Simulation summary

r²SCAN with HSE06 band edges run on Sr2ZnN2 in I4/mmm, La on Sr's site, in the growth that favours it most (remark: further charges may be stable) finished: formation energy ΔEf with the Fermi level at the center of the bandgap = -0.23 eV
r²SCAN with HSE06 band edges run on MgZn2Se3 in Cc, Al on Mg's site, in the growth that favours it most finished: formation energy ΔEf with the Fermi level at the center of the bandgap = -0.38 eV
r²SCAN with HSE06 band edges run on Ca7Ge3H3Li in Pnma, substitutional N on the Ge site (NGe), 4c position, (x, y, z) = (0.39, 0.25, 0.42), growth chemical potentials minimizing the defect's E_form finished: formation energy ΔEf with the Fermi level at the center of the bandgap = 1.10 eV
r²SCAN with HSE06 band edges run on monoclinic O3Sc2, substitutional Zr on the Sc site (ZrSc), 4i site, fractional coordinates 0.14, 0, 0.49, growth regime where this defect forms most readily (remark: further charges may be stable) finished: formation energy ΔEf with the Fermi level at the center of the bandgap = -1.47 eV
r²SCAN with HSE06 band edges run on ordered MgGe0.5Si0.5N2 in Pmn2_1, Ge-on-Mg antisite (GeMg), in the growth environment that most promotes this defect (remark: further charges may be stable) finished: formation energy ΔEf with the Fermi level at the center of the bandgap = 2.05 eV
r²SCAN with HSE06 band edges run on K3Ge(OH)S3·H2O in P-1, N on O's site, site 2i at 0.46 0.51 0.21, in equilibrium with the phases into which the crystal would decompose finished: formation energy ΔEf with the Fermi level at the center of the bandgap = 2.27 eV
r²SCAN with HSE06 band edges run on takedaite (B2Ca3O6), B-site vacancy (VB), in the growth environment that most promotes this defect finished: formation energy ΔEf with the Fermi level at the center of the bandgap = 1.95 eV
r²SCAN+rVV10 with HSE06 band edges run on GeInTe3 in P-31m, interstitial H atom (H_i), in the growth environment that most promotes this defect finished: formation energy ΔEf with the Fermi level at the center of the bandgap = 1.31 eV
r²SCAN with HSE06 band edges run on Ag2PSe3 in P2_12_12_1, substitutional Cl on the Se site (ClSe), Wyckoff site 4a, (x, y, z) = (0.24, 0.2, 0.79), atomic chemical potentials minimizing the defect formation energy (remark: further charges may be stable) finished: formation energy ΔEf with the Fermi level at the center of the bandgap = 0.82 eV
r²SCAN with HSE06 band edges run on cubic BaO3Zr in Pm-3m, Zr-site vacancy (VZr), in the growth environment that most promotes this defect finished: formation energy ΔEf with the Fermi level at the center of the bandgap = 2.31 eV
r²SCAN with HSE06 band edges run on InGaO3 (indium gallium oxide) in R-3, In-site vacancy (VIn), in the growth environment that most promotes this defect (remark: further charges may be stable) finished: formation energy ΔEf with the Fermi level at the center of the bandgap = 5.06 eV
r²SCAN with HSE06 band edges run on BaCu2Se2 (barium copper selenide) in Pnma, substitutional F on the Se site (FSe), 4c position, (x, y, z) = (0.34, 0.25, 0.46), growth chemical potentials minimizing the defect's E_form finished: formation energy ΔEf with the Fermi level at the center of the bandgap = 2.42 eV
r²SCAN+rVV10 with HSE06 band edges run on Ag2InAlSe4 in I-4, Se vacancy, in the growth that favours it most finished: formation energy ΔEf with the Fermi level at the center of the bandgap = 1.85 eV
r²SCAN+rVV10 with HSE06 band edges run on La2MgZnTe5 (lanthanum magnesium zinc telluride) in Cmc2_1, substitutional Al on the Zn site (AlZn), in the growth environment that most promotes this defect (remark: further charges may be stable) finished: formation energy ΔEf with the Fermi level at the center of the bandgap = -0.16 eV
r²SCAN with HSE06 band edges run on Cu2Ga2Se3S in C2, Ga vacancy, in the growth that favours it most (remark: further charges may be stable) finished: formation energy ΔEf with the Fermi level at the center of the bandgap = 1.53 eV
r²SCAN with HSE06 band edges run on BiCu2LaO2S2 in P4mm, substitutional Sn on the Bi site (SnBi), in the growth environment that most promotes this defect finished: formation energy ΔEf with the Fermi level at the center of the bandgap = 1.52 eV
r²SCAN+rVV10 with HSE06 band edges run on Ge2TeSe in R3m, Te on Ge's site, site 3a at 0 0 0.17, in the growth that favours it most (remark: further charges may be stable) finished: formation energy ΔEf with the Fermi level at the center of the bandgap = 0.24 eV
r²SCAN+rVV10 with HSE06 band edges run on GePRb3Se7 in P-1, substitutional Sb on the Se site (SbSe), 2i site, fractional coordinates 0.04, 0.93, 0.69, growth regime where this defect forms most readily finished: formation energy ΔEf with the Fermi level at the center of the bandgap = 1.65 eV
r²SCAN+rVV10 with HSE06 band edges run on ordered Mg0.5Cd0.5Te in Pmn2_1, substitutional Ni on the Mg site (NiMg), in the growth environment that most promotes this defect finished: formation energy ΔEf with the Fermi level at the center of the bandgap = 0.93 eV
r²SCAN+rVV10 with HSE06 band edges run on ordered CdSe0.75S0.25 in Pmn2_1, substitutional F on the Se site (FSe), Wyckoff position 4b at (0.25, 0.33, 0.12), most favourable chemical potential limit for the defect (remark: further charges may be stable) finished: formation energy ΔEf with the Fermi level at the center of the bandgap = 0.66 eV
r²SCAN+rVV10 with HSE06 band edges run on P2Pd3S8 in P-3m1, substitutional vanadium on the Pd site, in the growth environment that most promotes this defect finished: formation energy ΔEf with the Fermi level at the center of the bandgap = 1.41 eV
r²SCAN with HSE06 band edges run on O9P2Ti2 in P-1, substitutional F on the O site (FO), 2i site, fractional coordinates 0.25, 1.0, 0.11, growth regime where this defect forms most readily (remark: further charges may be stable) finished: formation energy ΔEf with the Fermi level at the center of the bandgap = -0.47 eV
r²SCAN with HSE06 band edges run on CaAgSb in Pnma, Te on Sb's site, in the growth that favours it most (remark: further charges may be stable) finished: formation energy ΔEf with the Fermi level at the center of the bandgap = 1.37 eV
r²SCAN with HSE06 band edges run on La2Zn2O5 (lanthanum zinc oxide) in Pnma, interstitial H atom (H_i), in the growth environment that most promotes this defect finished: formation energy ΔEf with the Fermi level at the center of the bandgap = 1.20 eV
r²SCAN with HSE06 band edges run on CaH2P2O7 in C2/c, interstitial O, in the growth that favours it most finished: formation energy ΔEf with the Fermi level at the center of the bandgap = 1.80 eV
r²SCAN with HSE06 band edges run on In6TeO12 in R-3, Cl on O's site, site 18f at 0.02 0.22 0.4, in the growth that favours it most finished: formation energy ΔEf with the Fermi level at the center of the bandgap = 1.36 eV
r²SCAN+rVV10 with HSE06 band edges run on ClGaTe in Pnnm, Te-on-Ga antisite (TeGa), in the growth environment that most promotes this defect (remark: further charges may be stable) finished: formation energy ΔEf with the Fermi level at the center of the bandgap = 2.02 eV
r²SCAN+rVV10 with HSE06 band edges run on MgHg2CdTe4 in I-42m, Te vacancy, in the growth that favours it most finished: formation energy ΔEf with the Fermi level at the center of the bandgap = 1.71 eV
r²SCAN+rVV10 with HSE06 band edges run on ordered Cd0.5Zn0.5Te in P3m1, substitutional Li on the Cd site (LiCd), in the growth environment that most promotes this defect finished: formation energy ΔEf with the Fermi level at the center of the bandgap = -0.05 eV
r²SCAN with HSE06 band edges run on ZnO in P63mc, N on O's site, site 2b at 1/3 2/3 0.96, in the growth that favours it most (remark: further charges may be stable) finished: formation energy ΔEf with the Fermi level at the center of the bandgap = 2.35 eV
r²SCAN with HSE06 band edges run on CaIn2S4 (calcium indium sulfide) in Cccm, S-on-In antisite (SIn), in the growth environment that most promotes this defect (remark: further charges may be stable) finished: formation energy ΔEf with the Fermi level at the center of the bandgap = 1.39 eV
r²SCAN+rVV10 with HSE06 band edges run on C14H10N6S4Zn in P2_12_12, substitutional Si on the N site (SiN), Wyckoff 4c, x = 0.17, y = 0.29, z = 0.94, at equilibrium with the competing phases the host would decompose into (remark: further charges may be stable) finished: formation energy ΔEf with the Fermi level at the center of the bandgap = 4.43 eV